Calculated properties

[r2SCAN] rhombohedral GeSi₉ (space group R3m), neutral Ar interstitial defect (Arᵢ), supercell size: 40 atoms, chemical potential limit: Ge-rich (remark: doubtful: the cell, or its vacuum, may be too small for this result): formation energy E_f = 5.91 eV
[MACE-MPA-0 (machine-learned potential)] ZnHgTe2 (space group Cm): formation enthalpy = -0.34 eV atom⁻¹
[HSE03] rhombohedral Sb₂Se₂Te (space group R3m), free-standing 2D crystal, 1 monolayer (remark: doubtful): electron affinity (EA) = 4.10 eV
[PBE] (010) orthorhombic Nb₂AsP surface (space group Imm2), 3.4 Å slab (remark: doubtful: it includes the strain energy of another functional's geometry): specific surface energy = 1.81 J/m²
[PBEsol] SbAsO₄, N-on-O substitution (N_{O}) (site 3 of 3) in a sheet, site fraction 1/16: ionization energy = 6.65 eV
[LDA] tetragonal potassium tetrafluoroaluminate (KAlF₄) (space group P4/mbm): calculated energy gap = 6.84 eV
[AM05] (11-20) Li3N-type sodium nitride surface, 6.6 Å slab: specific surface energy = 0.46 J/m²
[PBEsol] GaAlP2, (11-20) film, about 8 Å thick ({110} on the underlying cubic axes), with As for the outermost P: average nearest-neighbor distance = 2.354 angstrom, separation of the outermost nuclei along the surface normal = 6.535 angstrom, minimum distance d_min from a substitution site to any atom in the rest of the slab = 2.397 angstrom